compound	symmetry	system	method	result
O8Re2Tl	P-1, no. 2	-	r2SCAN+rVV10	calculated band gap E_g 2.51 eV
CdIr3Sn4	Pmn21, no. 31	-	DFT (LDA)	atomic volume 19.9 A^3/atom
C3Mo3Ti	Pmma, no. 51	-	DFT (r2SCAN)	atomic volume 11.2 A^3/atom
B2CsNa2Pd6Sr	P6/mmm, no. 191	-	DFT (r2SCAN)	heat of formation -0.34 eV atom⁻¹
In3AlSb2As2	C2	-	r2SCAN+rVV10	heat of formation -0.30 eV atom⁻¹
BaLa2NiO5	P-421m, no. 113	-	r2SCAN+U+rVV10	average surface energy γ_avg of the Wulff particle 0.61 J m⁻²; fractional area of the dominant set of symmetry-equivalent faces on the Wulff polyhedron 61 %; flatness of the Wulff polyhedron 2.98; elongation of the equilibrium morphology 1; sphericity of the equilibrium crystal shape 0.72; energy of formation of a 5 nm nanocrystal -2.883 eV atom⁻¹
Ru5Si	P-62m, no. 189	compare: mixture	DFT (LDA)	DFT-LDA atomic volume 12.94 A^3/atom; E_f (LDA) -0.040 eV atom⁻¹
Ba3GeTe5	I4/mcm, no. 140	-	r2SCAN+rVV10	bulk elastic modulus 30 GPa